First-principles data

According to Buckingham (force field), TiO2 (space group P3221) (+0.8% biaxial strain in the (0001) plane) has a strain energy per atom of 0.322 meV atom⁻¹ and an avg. in-plane stress (+ = tension) of 0.287 GPa.